Computed values

With DFT-PBE, we obtain for a (001)-oriented surface of rocksalt ScSb (8.8 Å thick film) an E_surf of 0.54 J m⁻².
Calculations on the (11-20) surface of hcp Al (space group P63/mmc) (8.5 Å film) with DFT-PBEsol (remark: doubtful: it includes the strain energy of another functional's geometry) yield an E_surf of 1.07 J m⁻². Experiment gives Al (Fm-3m) a mean surface energy of 1.14 J/m² (at 23-32% of melting temperature, possibly oxidized surface, void annealing).
With PBE+D2, we obtain for a (001)-oriented surface of B20 RuSi (4.7 Å thick film) (remark: doubtful: it includes the strain energy of another functional's geometry) an E_surf of 2.57 J m⁻².
Calculations on a (110)-oriented surface of tetragonal RuCuAl2 (space group No. 123) (4.3 Å thick film) with PET-OMAD-S (machine-learned potential) yield an E_surf of 1.87 J m⁻².
With LAK, we obtain for a (110)-oriented surface of ZB GaAs (6.0 Å thick film) (remark: doubtful: it includes the strain energy of another functional's geometry) an E_surf of 0.74 J m⁻². When the (110) surface of GaAs (F-43m) is measured, the surface energy is 0.86 J/m² (zinc-blende, (110) face).
Calculations on a (110)-oriented surface of zincblende AlP (9.7 Å thick film) with DFT-PBE yield an E_surf of 0.90 J m⁻².
With DFT (LDA), we obtain for a (11-20)-oriented surface of rhombohedral Ga2PAs (space group No. 160) (9.7 Å thick film) an E_surf of 0.88 J m⁻².
Calculations on a (111)-oriented surface of cubic Na2O (space group No. 225) (9.6 Å thick film) with DFT-PBEsol yield an E_surf of 0.37 J m⁻².
Calculations on a (11-20)-oriented surface of trigonal In3PAs2 (space group No. 156) (4.3 Å thick film) with PET-OMat-S (machine-learned potential) yield an E_surf of 0.39 J m⁻².
With DFT-PBEsol, we obtain for the (001) surface of PdNiGeSi (space group P21) (16.7 Å film) (remark: doubtful: the cells may differ in a second way, such as a distortion that only some of them made, so their differences needn't come from the stated change) an E_surf of 1.10 J m⁻².
With PBE+D3(BJ), we obtain for a (100)-oriented surface of orthorhombic GaAlO3 (space group No. 31) (9.2 Å thick film) (remark: doubtful: it includes the strain energy of another functional's geometry) an E_surf of 1.02 J m⁻².
Calculations on a (10-10)-oriented surface of hexagonal close-packed Ag (12.3 Å thick film) with revPBE (remark: doubtful: it includes the strain energy of another functional's geometry) yield an E_surf of 0.62 J m⁻². Experimentally, Ag (Fm-3m) has a mean surface energy of 1.14 J/m² (crystal-vapor).
Calculations on a (001)-oriented surface of rocksalt SnSe (space group No. 225) (6.0 Å thick film) with DFT (LDA) (remark: doubtful: it includes the strain energy of another functional's geometry) yield an E_surf of 0.22 J m⁻².
Calculations on a (0001)-oriented surface of β-Ge3N4 (space group No. 176) (7.7 Å thick film) with PET-OMAD-S (machine-learned potential) yield an E_surf of 2.10 J m⁻².
With DFT-PBE, we obtain for a (010)-oriented surface of orthorhombic VSi (space group No. 38) (10.5 Å thick film) an E_surf of 2.11 J m⁻².
Calculations on a (010)-oriented surface of monoclinic GaAlSb2 (space group No. 8) (11.0 Å thick film) with PET-MAD-S 1.6 (machine-learned potential) yield an E_surf of 0.62 J m⁻².